Simulation summary

triclinic C$_{18}$H$_{12}$Br$_2$N$_2$Pd (P$\bar{1}$) by r²SCAN+rVV10 shifted to the HSE06 gap => refractive index for 589 nm light polarised at an angle of 29° to the b-axis 1.74, principal refractive index at 589 nm (27° from a) 2.34, refractive index at 589 nm at 36° to the c axis 2.58